Calculated properties

annealed fcc Al(100) surface with 7.8 randomly deposited O atoms per nm², configurational average (2 samples), supercell area A = 128 Å² / DFT (r2SCAN) (remark: not checked against measurements) / share of surface-reflected electrons that conserve k∥ 0.43 / electron band-switching probability on reflection 0.08
Mo_Hf defect in a free-standing 1T-HfSe2 monolayer / r²SCAN+rVV10 (remark: depends on the cell's size; not checked against measurements) / formation energy when neutral (from bcc Mo and hcp Hf) 3.71 eV
rhombohedral YOF (R-3m), Zr on Y's site / DD-RSH-CAM (remark: a further charge may be stable; this method missed its lab check) / highest stable charge state 1 e
gallium phosphide GaP, silicon at an interstitial site, μ_i = μ_i(pure element) for every species / r²SCAN with HSE06 band edges (remark: a lower state may be missing; not checked against measurements) / E_form (E_F at midgap) 4.74 eV / lowest-formation-energy charge state at midgap 2 e
an isolated pair of neutral As and Tl atoms, lowest electronic state found, the interaction energy over the bare nuclei's repulsion / scalar-relativistic r²SCAN (remark: not checked against measurements; lacks spin-orbit coupling, which matters here) / V(r)/[Z₁Z₂e²/(4πε₀r)] at a separation of 1.8 Å 0.000231 / V(r)/[Z₁Z₂e²/(4πε₀r)] at a separation of 2 Å 6.14e-05 / V(r)/[Z₁Z₂e²/(4πε₀r)] at a separation of 2.2 Å -4e-05 / V(r)/[Z₁Z₂e²/(4πε₀r)] at a separation of 2.4 Å -8.79e-05
0.5 ML O(3-fold hollow)/Mo(110)-(2×1), surface Mo atom (bonded to O and 10 Mo, and to O of the adsorbate; 1.1 Å below the adsorbate-free surface's top heavy atom) beside intact adsorbed SiMe3(OMe), adsorbed at a surface density of 0.89 × 10¹⁴ per cm² / r²SCAN+rVV10 (remark: at best metastable, as a reacted form is lower) / internuclear distance of the molybdenum-oxygen bond 2.06 angstrom / smallest bond length d(Mo–Mo) 2.60 angstrom / longest Mo-Mo bond distance 3.23 angstrom / Mo–O(ads) bond length 2.47 angstrom
dissociative electron attachment to gas-phase Rh(O2CH)2 producing Rh(O2CH)⁻ and O2CH / B2GP-PLYP-D3(BJ)//ωB97X-D3(BJ) (remark: not checked against measurements; a ground state's spin is unsure) / reaction threshold energy from thermochemistry at 0 K 2.95 eV
4H-CSi (P6_3mc, hexagonal), carbon–hydrogen complex (C_Si–H_i), 4H polytype, charge 0, spin 1/2, on the hexagonal site of Si, about Cs symmetry, nucleus: Si with 4 C at 1.88 to 1.94 Å, 3.05 Å from the atom with the most spin, mean of 2 alike / DD-PBE0 on HSE06 geometries / spin-up minus spin-down electron count in the atom's Voronoi cell 0.015 electrons
In_Al in NiAl(110) (top surface layer, Al/Ni-terminated) / BEEF-vdW on rescaled rev-vdW-DF2 geometries (remark: the same calculation in rev-vdW-DF2 missed its lab check on pure metals) / In-on-Al defect formation energy E_f (chemical potentials: gas-phase InH3 − 3/2 H2 for In, elemental solid for Al) -1.73 eV / segregation energy E_seg with respect to the same type of site at a depth of 4.2 Å (negative if this site is favoured) -1.35 eV
aluminum nitride AlN, chlorine incorporated on the nitrogen sublattice, neutral charge state, relaxed off-site Cl, defect density 1e20 cm^-3 / r²SCAN + T-matrix and Boltzmann transport (remark: this method missed its lab check; the change in the bonds probably reaches beyond the atoms calculated) / phonon thermal conductivity normal to the c-axis at 300 K 92.5 W m-1 K-1 / κ_L ∥ c at 300 K 104 W m-1 K-1
gas-phase reaction Ir(hfac)(C2H4)2 + NH3 → Ir(NH2)(C2H4)2 + Hhfac, hfac: hexafluoroacetylacetonato / CCSD(T)//PBE0-D3(BJ) (remark: not checked against measurements) / heat of reaction at 298 K (ΔH, negative if exothermic) 184.1 kJ/mol
tetragonal BaO3Ti, aluminum at an interstitial site, optimal growth conditions for doping, Al at -0.64 eV on a chemical-potential scale where the pure element is 0 / r²SCAN with HSE06 band edges + a hydrogenic model with r²SCAN's band mass (remark: the perfect host is probably unstable at 0 K; a lower state may be missing; not checked against measurements) / E_f(q = +2, E_F = E_VBM) -3.09 eV / E_f(q = +1, E_F = E_VBM) 0.22 eV / E_f(q = 0, E_F = E_VBM) 3.52 eV